{"formula": "monoclinic C2Nb5", "sg": "C2/c, monoclinic", "case": "(001) slab, 13.6 Å film", "xc": "PET-OMAD-S (machine-learned potential)", "surface energy [J/m²]": 2.46}
{"formula": "NbCrTe5", "sg": "P21/m", "case": "(010) surface, 9.3 Å film", "xc": "DFT (r2SCAN)", "remark": "doubtful: it includes the strain energy of another functional's geometry", "surface energy [J/m²]": 0.62}
{"formula": "tetragonal MnNb4Ta3", "sg": "P4/mmm, tetragonal", "case": "(110) slab, 4.5 Å film", "xc": "hybrid DFT (HSE06)", "remark": "doubtful: it includes the strain energy of another functional's geometry", "surface energy [J/m²]": 2.04}
{"formula": "Al2SiTe", "sg": "I-42d", "case": "(110) surface, 18.9 Å film", "xc": "DFT (r2SCAN)", "surface energy [J/m²]": 0.74}
{"formula": "rhombohedral AlCaCuZn", "sg": "R3m, rhombohedral", "case": "(11-20) slab, 4.2 Å film", "xc": "DFT (r2SCAN)", "surface energy [J/m²]": 1.10}
{"formula": "orthorhombic AlPRu2", "sg": "Cmcm, orthorhombic", "case": "(100) slab, 4.6 Å film", "xc": "hybrid DFT (HSE06)", "remark": "doubtful: it includes the strain energy of another functional's geometry", "surface energy [J/m²]": 2.37}
{"formula": "orthorhombic S4SnTi", "sg": "Imma, orthorhombic", "case": "(110) slab, 7.5 Å film", "xc": "DFT (LDA)", "surface energy [J/m²]": 0.48}
{"formula": "orthorhombic Co6NiTi5", "sg": "Immm, orthorhombic", "case": "(001) slab, 11.8 Å film", "xc": "r2SCAN+rVV10", "remark": "doubtful: it includes the strain energy of another functional's geometry", "surface energy [J/m²]": 2.67}
{"formula": "tetragonal Al2NbNi", "sg": "P4/mmm, tetragonal", "case": "(110) slab, 6.0 Å film", "xc": "DFT (r2SCAN)", "surface energy [J/m²]": 1.98}
{"formula": "hexagonal CoGeTi", "sg": "P6_3mc, hexagonal", "case": "(10-10) slab, 6.9 Å film", "xc": "DFT (r2SCAN)", "surface energy [J/m²]": 2.51}
{"formula": "rhombohedral Cu2NiPd", "sg": "R-3m, rhombohedral", "case": "(10-10) slab, 6.0 Å film", "xc": "DFT (r2SCAN)", "remark": "doubtful", "surface energy [J/m²]": 1.80}
{"formula": "tetragonal Cl5Fr2OTa", "sg": "I4mm, tetragonal", "case": "(100) slab, 10.6 Å film", "xc": "HISS", "remark": "doubtful: it includes the strain energy of another functional's geometry", "surface energy [J/m²]": 0.08}
{"formula": "Hf4SnGe", "sg": "P4/mcc", "case": "(101) surface, 8.4 Å film", "xc": "hybrid DFT (HSE06)", "remark": "doubtful: it includes the strain energy of another functional's geometry", "surface energy [J/m²]": 1.85}
{"formula": "rhombohedral lead hafnate (PbHfO3)", "sg": "R-3, rhombohedral", "case": "(11-20) slab, 5.6 Å film", "xc": "vdW-DF2", "remark": "doubtful: it includes the strain energy of another functional's geometry", "surface energy [J/m²]": 0.86}
{"formula": "SrSiAs2O8", "sg": "C2/m", "case": "(100) surface, 7.9 Å film", "xc": "DFT (r2SCAN)", "surface energy [J/m²]": 2.08}
{"formula": "cubic AgInLaSr", "sg": "F-43m, cubic", "case": "(110) slab, 5.5 Å film", "xc": "DFT (PBEsol)", "surface energy [J/m²]": 0.63}
{"formula": "NiV2Se4", "sg": "C2/m", "case": "(010) surface, 6.7 Å film", "xc": "DFT (r2SCAN)", "surface energy [J/m²]": 0.59}
{"formula": "rhombohedral CdHg2S5Zn2", "sg": "R3m, rhombohedral", "case": "(11-20) slab, 8.0 Å film", "xc": "PBEsol+D3(BJ)", "remark": "doubtful: it includes the strain energy of another functional's geometry", "surface energy [J/m²]": 0.59}
{"formula": "hexagonal CaLiSn", "sg": "P-6m2, hexagonal", "case": "(11-20) slab, 4.9 Å film", "xc": "MACE-MPA-0 (machine-learned potential)", "surface energy [J/m²]": 0.63}
{"formula": "tetragonal Cu3Pt4", "sg": "I4/mmm, tetragonal", "case": "(100) slab, 6.8 Å film", "xc": "DFT (r2SCAN)", "surface energy [J/m²]": 1.86}
{"formula": "cubic AlNiPdTi", "sg": "F-43m, cubic", "case": "(110) slab, 6.4 Å film", "xc": "vdW-DF-cx", "remark": "doubtful: it includes the strain energy of another functional's geometry", "surface energy [J/m²]": 2.05}
{"formula": "tetragonal P2ScTi2Zr", "sg": "I4mm, tetragonal", "case": "(100) slab, 7.3 Å film", "xc": "DFT (PBEsol)", "surface energy [J/m²]": 2.10}
{"formula": "orthorhombic HgTe3Zn2", "sg": "Imm2, orthorhombic", "case": "(010) slab, 19.7 Å film", "xc": "DFT (r2SCAN)", "surface energy [J/m²]": 0.30}
{"formula": "orthorhombic Ba2In", "sg": "Pnma, orthorhombic", "case": "(100) slab, 7.8 Å film", "xc": "DFT (r2SCAN)", "surface energy [J/m²]": 0.47}